DFT results

Task: estimate the HSE06+D3(BJ) result for interstitial H near the interface of h-BN on monolayer MoS2 (3.6 Å into the h-BN from interface 2, bonded to 1 N at charge +1, bonded to 2 B at charge -1) (remark: one site in one model; a metastable level; not converged with the cell's size; this method missed its lab check; includes rebonding).
Answer: vertical level above valence band of monolayer MoS2 (charge -1 to 0) 0.92 eV, relaxation energy after the vertical transition from charge -1 to 0 0.92 eV and configuration-coordinate difference ΔQ between the 0 and -1 charge states 65.2 amu^½ Å

Q: What does HSE06+D3(BJ) give for an O vacancy near the interface of amorphous HfO2 on monolayer MoS2 (5.2 Å into the amorphous HfO2 from interface 1, at a site bonded to 4 Hf) (remark: one site in one model; one charge is only metastable; a nearby site is lower; a lower state of another sort isn't counted; not converged with the cell's size; a lower structure may be missing; this method missed its lab check; includes rebonding)?
A: The vertical level above valence band of monolayer MoS2 (charge +1 to +2) is 1.19 eV, the relaxation energy after the vertical transition from charge +1 to +2 is 1.93 eV and the configuration-coordinate difference ΔQ between the +2 and +1 charge states is 25.2 amu^½ Å.